{"compound": "first transition state in the aqueous cleavage of the In-O bond of In(OH)2(H2O)-OSi(OH)3 (a cluster model of a silicate of In) by H3PO4", "system": "3 further explicit waters, etchant at 1 mol/L, a path on which the metal first binds the new group; at this point: In-O forms", "method": "B3LYP-D4/C-PCM", "length of the In–O bond to the leaving group [Å]": 2.083, "magnitude of the imaginary frequency ν‡ [cm^-1]": 66, "In-O distance (forming bond) [Å]": 2.662, "angle of the bond being formed to the leaving-group bond [degrees]": 84}